DFT results

* La2Au4CuGa3 in P-4m2, No. 115, Pd_Au defect (site 3 of 3), dopant: Pd, 25%: r2SCAN density of states N(E) averaged over approximately E_F ± 0.4 eV 0.545 states/eV per atom